- La$_2$Pd$_2$Si$_3$ in Cmcm, No. 63: r2SCAN meta-GGA average Bader volume of La 21.1 Å^3, average Bader volume of Pd 19.6 Å^3, average Bader volume of Si 19.9 Å^3
- C15H9F3O2 in P21: r2SCAN+rVV10 average Bader volume of C 9.9 Å^3, average Bader volume of H 6.2 Å^3, average Bader volume of O 17.5 Å^3, average Bader volume of F 15.5 Å^3
- BaPd$_2$P$_4$ in I4/mmm, No. 139: r2SCAN meta-GGA average Bader volume of Ba 25.8 Å^3, average Bader volume of Pd 19.9 Å^3, average Bader volume of P 18.5 Å^3
- Ca$_8$SnN$_2$ in Immm, No. 71: r2SCAN+rVV10 average Bader volume of Ca 20.7 Å^3, average Bader volume of Sn 62.7 Å^3, average Bader volume of N 21.6 Å^3
- Pd$_9$Au$_2$Bi$_4$ in P$\bar{3}$m1, No. 164: r2SCAN meta-GGA average Bader volume of Pd 17.1 Å^3, average Bader volume of Au 20.5 Å^3, average Bader volume of Bi 20.0 Å^3
- Sc2Fe3Rh in P63/mmc: r2SCAN meta-GGA average Bader volume of Sc 11.2 Å^3, average Bader volume of Fe 15.7 Å^3, average Bader volume of Rh 21.9 Å^3
- Zr(HPO$_3$)$_2$ in P$\bar{3}$, No. 147: r2SCAN+rVV10 average Bader volume of Zr 10.0 Å^3, average Bader volume of H 9.1 Å^3, average Bader volume of P 3.6 Å^3, average Bader volume of O 16.7 Å^3
- Cs$_2$RbPb$_2$Cl$_7$ in I4/mmm, No. 139: r2SCAN+rVV10 average Bader volume of Cs 41.4 Å^3, average Bader volume of Rb 33.6 Å^3, average Bader volume of Pb 22.6 Å^3, average Bader volume of Cl 37.0 Å^3
- Ti$_4$Nb$_3$Bi in P4/mmm, No. 123: r2SCAN meta-GGA average Bader volume of Ti 12.9 Å^3, average Bader volume of Nb 22.4 Å^3, average Bader volume of Bi 28.0 Å^3
- Pt$_4$AuZn$_{10}$ in R$\bar{3}$m, No. 166: r2SCAN meta-GGA average Bader volume of Pt 23.9 Å^3, average Bader volume of Au 24.6 Å^3, average Bader volume of Zn 14.0 Å^3
- Zr$_2$Pt$_4$AlSi$_3$ in P$\bar{4}$m2, No. 115: r2SCAN meta-GGA average Bader volume of Zr 14.3 Å^3, average Bader volume of Pt 23.4 Å^3, average Bader volume of Al 5.2 Å^3, average Bader volume of Si 11.9 Å^3
- Ge2TeS in P21/m: r2SCAN meta-GGA average Bader volume of Ge 20.4 Å^3, average Bader volume of Te 34.7 Å^3, average Bader volume of S 25.4 Å^3